Computed values

HSE predicts that Cl1 Cs1 Hg1 (P4/nmm) has a cell volume per atom of 56.9 A^3/atom.

phonons alone in r2SCAN, at 300 K gives Be4 Cu1 Sc1 (Cmmm) an electron MFP at 300 K from r²SCAN of 10.3 nm.

r²SCAN gives Au1 Ca1 Cd2 (Cmcm) a magnetic moment per atom of 0.00 μB per atom.

r²SCAN predicts that Ho9 O28 Ta1 Ti6 (Cm) (remark: 4f levels left out) has a theoretical Eg of 3.58 eV.

r2SCAN+rVV10 gives Hg3NbF6 (P-31m) a magnetic moment per atom of 0.00 μB per atom.

r²SCAN predicts that Ir6 Pt1 Rh1 (Fm-3m) has a formation energy of 0.05 eV per atom.

HSE predicts that Cu3 Rb1 S2 (C2/m) has a theoretical Eg of 1.58 eV.

r²SCAN predicts that Fe1 Ge1 Se2 (Pmn21) has a theoretical min. direct gap of 0.54 eV.

r2SCAN+D4 predicts that Hf1 S1 Se1 (P3m1) has a formation energy of -1.68 eV per atom.

r²SCAN gives Ni5 P4 Ta3 (Pm) a cell volume per atom of 12.4 A^3/atom.

r²SCAN predicts that Ba2 F2 Ge1 S3 (Pnma) has a formation energy of -2.45 eV per atom.

GGA-PBEsol predicts that Cu1 Sr1 (P63/mmc) has an electron-phonon resistivity at 300 K along the direction of highest conductivity of 10.83 micro-ohm cm, an electrical resistivity anisotropy ratio (max/min) of 1.28 and a resistivity of a square wire of width 8 nm at 300 K of 22.8 micro-ohm cm.

Experimentally, In2Te3 (F-43m) has a hole mass of 1.23 m_e (300 K). r2SCAN+rVV10 gives indium(III) telluride (Cc) an effective hole mass mh* along the direction of largest mass of 2.50 mₑ, an energy separation to the next band at the valence band maximum of 0.17 eV, a closest approach in energy of the next band to the lowest conduction band in the vicinity of the CBM of 0.09 eV and a minimum energy spacing between the highest and second-highest valence bands near the band edge of 0.09 eV.

r²SCAN predicts that Rb2TiWO6 (R3m) has a cell volume per atom of 13.1 A^3/atom.

In the lab, NaVO3 (monoclinic, C2/c) shows a formation enthalpy of -1147 kJ/mol (298 K). r²SCAN gives sodium metavanadate (Cc) a formation energy of -2.44 eV per atom.

HSE predicts that In1 S2 Y1 (P-3m1) has a theoretical Eg of 0.73 eV.